First-principles data

PET-OMAD-S (machine-learned potential) gives In3GaAlN5 [R3m, no. 160] a single-crystal elastic constant C44 of 51.72 GPa, a Voigt-Reuss-Hill Poisson ratio ν_VRH of 0.313, an empirical Vickers hardness estimate of 9.612 GPa, a vL (polycrystal) of 6.127 km/s, a transverse sound velocity vt of the polycrystalline aggregate of 3.199 km/s and a ΘD (elastic) of 445.9 K. PBEsol predicts that Al5P3AsSb [R3m, no. 160] has a single-crystal elastic constant C44 of 34.10 GPa, a Voigt-Reuss-Hill Poisson ratio ν_VRH of 0.274, an empirical Vickers hardness estimate of 5.982 GPa, a vL (polycrystal) of 6.376 km/s, a transverse sound velocity vt of the polycrystalline aggregate of 3.556 km/s and a ΘD (elastic) of 417.5 K. PET-OMAD-S (machine-learned potential) predicts that MgAg2Cu [I4/mmm, no. 139] has a single-crystal elastic constant C44 of 56.15 GPa, a Voigt-Reuss-Hill Poisson ratio ν_VRH of 0.328, a vL (polycrystal) of 4.184 km/s, a transverse sound velocity vt of the polycrystalline aggregate of 2.118 km/s and a ΘD (elastic) of 283.0 K. PET-OMAD-S (machine-learned potential) predicts that Ga5P2As3 [I-4m2, no. 119] has a single-crystal elastic constant C44 of 52.74 GPa, a Voigt-Reuss-Hill Poisson ratio ν_VRH of 0.257, an empirical Vickers hardness estimate of 6.043 GPa, a vL (polycrystal) of 5.009 km/s, a transverse sound velocity vt of the polycrystalline aggregate of 2.864 km/s and a ΘD (elastic) of 340.1 K. PET-MAD-S 1.6 (machine-learned potential) predicts that Al4P3N [R3m, no. 160] has a single-crystal elastic constant C44 of 50.06 GPa, a Voigt-Reuss-Hill Poisson ratio ν_VRH of 0.275, an empirical Vickers hardness estimate of 7.690 GPa, a vL (polycrystal) of 8.106 km/s, a transverse sound velocity vt of the polycrystalline aggregate of 4.513 km/s and a ΘD (elastic) of 572.6 K. PET-OMAD-S (machine-learned potential) predicts that CsGeSbI6 [P312] has a single-crystal elastic constant C44 of 3.93 GPa, a Voigt-Reuss-Hill Poisson ratio ν_VRH of 0.351, a vL (polycrystal) of 1.800 km/s, a transverse sound velocity vt of the polycrystalline aggregate of 0.863 km/s and a ΘD (elastic) of 79.34 K. PET-OMAD-S (machine-learned potential) predicts that Y2ScAg3 [P4/mmm, no. 123] has a single-crystal elastic constant C44 of 38.04 GPa, a Voigt-Reuss-Hill Poisson ratio ν_VRH of 0.328, a vL (polycrystal) of 3.990 km/s, a transverse sound velocity vt of the polycrystalline aggregate of 2.017 km/s and a ΘD (elastic) of 241.3 K. MACE-MPA-0 (machine-learned potential) predicts that ZrPtGe2 [P4/nmm, no. 129] has a single-crystal elastic constant C44 of 81.90 GPa, a Voigt-Reuss-Hill Poisson ratio ν_VRH of 0.271, a vL (polycrystal) of 4.824 km/s, a transverse sound velocity vt of the polycrystalline aggregate of 2.704 km/s and a ΘD (elastic) of 344.2 K. PET-OMAD-S (machine-learned potential) predicts that TaNi2Si2 [I4/mmm] has a single-crystal elastic constant C44 of 86.27 GPa, a Voigt-Reuss-Hill Poisson ratio ν_VRH of 0.353, a vL (polycrystal) of 5.592 km/s, a transverse sound velocity vt of the polycrystalline aggregate of 2.665 km/s and a ΘD (elastic) of 383.6 K. optPBE-vdW predicts that MgScCuZn [F-43m, no. 216] has a single-crystal elastic constant C44 of 58.34 GPa, a free-carrier plasma energy averaged over all directions of 5.122 eV, a product of resistivity and electron mean free path, averaged over directions of 11.18 10⁻¹⁶ Ω m², a Voigt-Reuss-Hill Poisson ratio ν_VRH of 0.271, a vL (polycrystal) of 5.115 km/s and a transverse sound velocity vt of the polycrystalline aggregate of 2.869 km/s. EAM (force field) predicts that Cu2NiCo [P4/mmm, no. 123] has a single-crystal elastic constant C44 of 101.2 GPa, a Voigt-Reuss-Hill Poisson ratio ν_VRH of 0.299, a vL (polycrystal) of 5.160 km/s, a transverse sound velocity vt of the polycrystalline aggregate of 2.763 km/s and a ΘD (elastic) of 408.5 K. PET-OMat-S (machine-learned potential) predicts that K4SSe [P4/mmm, no. 123] has a single-crystal elastic constant C44 of 7.54 GPa, a Voigt-Reuss-Hill Poisson ratio ν_VRH of 0.300, a vL (polycrystal) of 3.787 km/s, a transverse sound velocity vt of the polycrystalline aggregate of 2.022 km/s and a ΘD (elastic) of 202.2 K. MACE-MPA-0 (machine-learned potential) predicts that LaZnSi [P63/mmc, no. 194] has a single-crystal elastic constant C44 of 48.89 GPa, a Voigt-Reuss-Hill Poisson ratio ν_VRH of 0.206, a vL (polycrystal) of 4.850 km/s, a transverse sound velocity vt of the polycrystalline aggregate of 2.951 km/s and a ΘD (elastic) of 343.9 K. SevenNet-0 (machine-learned potential) predicts that BaZnGa2Al [I-4m2, no. 119] has a single-crystal elastic constant C44 of 11.13 GPa, a Voigt-Reuss-Hill Poisson ratio ν_VRH of 0.380, a vL (polycrystal) of 3.221 km/s, a transverse sound velocity vt of the polycrystalline aggregate of 1.416 km/s and a ΘD (elastic) of 167.7 K. PET-OMAD-S (machine-learned potential) predicts that CaCu2P2 [P-3m1] has a single-crystal elastic constant C44 of 36.32 GPa, a Voigt-Reuss-Hill Poisson ratio ν_VRH of 0.313, a vL (polycrystal) of 5.307 km/s, a transverse sound velocity vt of the polycrystalline aggregate of 2.768 km/s and a ΘD (elastic) of 359.8 K. PET-OMAD-S (machine-learned potential) predicts that CdZn3Ge2O8 [R-3m, no. 166] has a single-crystal elastic constant C44 of 52.31 GPa, a Voigt-Reuss-Hill Poisson ratio ν_VRH of 0.355, a vL (polycrystal) of 6.207 km/s, a transverse sound velocity vt of the polycrystalline aggregate of 2.944 km/s and a ΘD (elastic) of 444.7 K.